Hg2ZnTe3 in P3m1, no. 156, (11-20) surface, d_slab = 4.5 Å by PBEsol → surface formation energy 0.16 J/m2
In3GaTeSe3 in Pm, no. 6, free-standing 2D crystal, 2 monolayers by HSE06+D3(BJ) (remark: doubtful) → electron affinity χ 3.81 eV
ZrRhSn in P-62c, no. 190 by HSE06 → density of states within about 0.4 eV of the Fermi energy 0.271 states/eV per atom
Li2TiN2 in P-3m1, no. 164, (11-20) surface, d_slab = 4.6 Å by rev-vdW-DF2 (remark: doubtful: it includes the strain energy of another functional's geometry) → surface formation energy 2.15 J/m2
CrCuMn2O4F4 in Immm, no. 71 by rVV10 (remark: doubtful: the cell isn't fully relaxed) → computed energy gap 0.00 eV
Fe11Si5 in Pm-3m, no. 221, Sb_Si (site 2 of 3), substitution level 1/10 by HSE06 (remark: doubtful: the average over energy may be far from the value at the Fermi level itself, and can even change the other way) → degree of spin polarisation around E_F -40.12 %
Zr3GaN2 in P63/mmc, no. 194, Pb_Ga, substitution level 1/6 by r²SCAN → lattice parameter along the a axis 3.239 Å, c 19.68 Å, average bond length at the dopant site (12 nearest neighbors) 3.126 Å, relative variation of the volume per atom 1.229 %
RbAlS2 in Ama2, (110) surface, 5.2 Å film by N12 (remark: doubtful: it includes the strain energy of another functional's geometry) → surface formation energy 0.45 J/m2
InSe2 in C2/m, no. 12, free-standing 2D crystal, 1L nanosheet by HSE06+D3 → mean NN distance 2.542 Å, thickness d from the bottommost to the topmost atom 8.037 Å, lattice parameter along the a axis 3.903 Å, b lattice parameter 7.281 Å
CaMgGe in Pnma, no. 62 by evGW0@r²SCAN → computed E_g (direct) 0.500 eV
In5Al2Sb7 in Imm2, no. 44, V_Sb[0] (site 1 of 4), 28-atom simulation cell by r²SCAN → average outward displacement of the defect's nearest neighbors -0.330 Å, largest host-atom relaxation distance 1.122 Å
Sr3Cu2AgZn3 in P-62c, no. 190 by r²SCAN → density 5.527 g/cm3, mean NN distance 2.890 Å, lattice parameter along the a axis 7.678 Å, c 8.167 Å, average distance from Ag to its 9 nearest neighbors 3.103 Å, average distance from Cu to its 9 nearest neighbors 2.947 Å
ordered CdSe0.8Te0.2 in I-4, no. 82 by PET-OMat-S (machine-learned potential) → mean atomic volume 31.1 Å³ per atom
In7Te10 in R32, no. 155 by r²SCAN+D4 → computed largest spacing between adjacent energy levels near the Fermi level 1.378 eV, computed highest occupied to lowest unoccupied eigenvalue gap 1.378 eV
Mg2AgGaS4 in I-42m, no. 121, (100) surface, d_slab = 5.7 Å by r²SCAN → valence band maximum below the vacuum level 6.37 eV
Ca2LaN2 in R-3m, no. 166, (11-20) surface, d_slab = 5.5 Å by r²SCAN → mean NN distance 2.290 Å, film thickness measured between the outermost atomic centers 3.594 Å, minimum interatomic distance 2.206 Å
L21 VNi2Ga, (110) surface, d_slab = 6.1 Å by PBEsol → surface formation energy 2.08 J/m2
MgSc2SnO6 in R3, no. 146, Cu_Mg, substitution level 1/4 by LDA (remark: doubtful: it includes the strain energy of another functional's geometry) → substitution energy 5.59 eV
RuNiCuAl2 in I4mm, no. 107, (110) surface, d_slab = 4.2 Å by AM05 (remark: doubtful: it includes the strain energy of another functional's geometry) → surface formation energy 2.35 J/m2
ordered Sn0.2Ge0.6Si0.2 in Imm2, no. 44, Si_Ge[0] (site 3 of 6), 30-atom simulation cell by HSE06 → density of states within about 0.4 eV of the Fermi energy 0.013 states/eV per atom
Hf3Zr2CN4 in I4mm, no. 107, (110) surface, d_slab = 9.1 Å by HSE06 (remark: doubtful: it includes the strain energy of another functional's geometry) → surface formation energy 1.54 J/m2
Sc3Co2Pd in P4/mmm, (110) surface, 4.4 Å film by LDA → density of states within about 0.2 eV of the Fermi energy 0.941 states/eV per atom, highest spin magnetic moment among all atomic sites 0.000 μB
InAlO3 in R3, no. 146, V_In[0] (3-fold site), 40-atom simulation cell by DD-RSH-CAM (remark: doubtful) → computed largest spacing between adjacent energy levels near the Fermi level 3.970 eV
ordered Li2Te0.25S0.75 in Pm-3m, no. 221 by PET-OMat-S (machine-learned potential) → bulk modulus B 33 GPa